{"formula": "amorphous InGaZnO4 of low density (5.24 g/cm³)", "case": "O atom (bonded to 1 In, 1 Ga and 1 Zn at 1.81 to 2.10 Å), defect-free, quenched sample 1", "xc": "r2SCAN with semicore states", "remark": "such values missed their lab check; a learned potential made the glass", "quadrupole coupling C_Q of ¹⁷O [MHz]": 5.22}